Calculated properties

Calculations on MgAg2SnS4 (space group I-42m, #121) with WC yield a theoretical band gap E_g of 0.43 eV.
With SevenNet-l3i5 (machine-learned potential), we obtain for DyCu2Si2 (space group I4/mmm) (+2% uniaxial strain along [001]) a cell volume per atom of 15.8 Å³ per atom.
With LDA, we obtain for TiCuGa2 (space group Cmcm, #63) a density of states within about 0.2 eV of the Fermi energy of 0.674 states/eV per atom.
Calculations on Hg3PdGa2Al3 (space group P-62m, #189) with PET-MAD-S 1.6 (machine-learned potential) yield a lowest optical phonon frequency at Γ (imaginary shown as negative) of 35.27 cm-1.